First-principles data

- V5Ge (Cmmm), +1.5% biaxial strain in the (100) plane: mBEEF near-Fermi-level density of states (DOS, window half-width ≈ 0.2 eV) 0.891 states/eV per atom
- Zn4O3S (I-42m), +1.6% uniaxial strain along [110]: hybrid DFT (HSE06) V/N 13.7 Å³ per atom
- VSi4 (Im-3m): mBEEF V/N 15.4 Å³ per atom
- CdSbS2Cl (C2/m): hybrid DFT (HSE06) elastic-constant Debye temperature TD 219.8 K
- MgAg2SiTe4 (I-42m), -0.5% uniaxial strain along [110]: DFT (r2SCAN) hole eff. mass (directional harmonic avg.) 0.291 m0, ΔE vs. the undeformed cell 0.106 meV atom⁻¹, tension-positive uniaxial stress -0.206 GPa
- Ti4IrRh3As4 (P-43m), on the lattice of Hf4IrRh3As4: DFT (r2SCAN) incompressibility 112 GPa
- Mo2Ir3Ni3 (P-6m2): r2SCAN+rVV10 near-Fermi-level density of states (DOS, window half-width ≈ 0.2 eV) 0.809 states/eV per atom
- LuHBrI (P-3m1), P-3m1 order with 10% unlike pairs: HSE06+D3 V/N 24.0 Å³ per atom
- Cu2GaBSe4 (Ama2), on the lattice of Cu2InBSe4: DFT (r2SCAN) calculated band gap 0.00 eV
- Sc2HfZr3Al6 (C2): hybrid DFT (HSE06) calculated band gap 0.00 eV
- L12-ordered Au3Cu, +1% biaxial strain in the (110) plane: DFT-PBEsol (remark: doubtful) near-Fermi-level density of states (DOS, window half-width ≈ 0.2 eV) 0.321 states/eV per atom, mean Fermi velocity ⟨vF⟩ 8.383 10⁵ m/s
- URuGa (P-62m), +2.25% uniaxial strain along [0001], other dimensions held: DFT (r2SCAN) near-Fermi-level density of states (DOS, window half-width ≈ 0.2 eV) 1.077 states/eV per atom, spin polarisation of the electronic states near the Fermi level 31.71 %, maximum atom-resolved spin moment 2.023 Bohr magnetons
- TaAsP (P2/c), -1.6% uniaxial strain along [010]: PET-MAD-S 1.6 (machine-learned potential) ΔE vs. the undeformed cell 2.165 meV atom⁻¹, tension-positive uniaxial stress -2.582 GPa
- TiSn2NbSe8 (P3m1): DFT (r2SCAN) near-Fermi-level density of states (DOS, window half-width ≈ 0.4 eV) 0.282 states/eV per atom
- CsVSe2 (C2/c), no spin: DFT-PBEsol lattice constant a 7.561 angstrom, b lattice parameter 12.65 angstrom, lattice parameter c 5.728 angstrom, ρ 4.465 g/cm³, average nearest-neighbour interatomic distance 2.672 angstrom
- LuNiGa5 (P4/mmm), +4.5% biaxial strain in the (001) plane, other dimensions held: hybrid DFT (HSE06) calculated band gap 0.00 eV